Computed values

DD-PBE0 on HSE06 geometries run on 2H-aluminum nitride, Pd-on-Al substitution (PdAl), charge -1, spin 1, about Cs symmetry, nucleus: Al with 4 N at 1.85 to 1.91 Å, 3.09 Å from the atom with the most spin, mean of 2 alike (remark: the isotropic part lacks core polarization) finished: ²⁷Al Fermi contact coupling A_iso = -3.50 MHz, axial part b of the aluminum-27 hyperfine interaction (A∥ = A_iso + 2b) = 0.43 MHz
DD-PBE0 on HSE06 geometries run on α-alumina, Mo-on-Al substitution (MoAl), charge +1, spin 1, about C1 symmetry, nucleus: Al with 6 O at 1.85 to 1.98 Å, 3.55 Å from the atom with the most spin, mean of 2 alike (remark: the isotropic part lacks core polarization) finished: ²⁷Al Fermi contact coupling A_iso = 4.86 MHz, axial part b of the aluminum-27 hyperfine interaction (A∥ = A_iso + 2b) = 0.71 MHz